{"formula": "In8PdPt3Zr4", "sg": "I4/mmm", "xc": "r2SCAN+SOC", "remark": "doubtful: it includes the strain energy of another functional's geometry", "ZrPdIn2–ZrPtIn2 mixing energy (P4/mmm endmembers as reference) [meV atom⁻¹]": -3.287}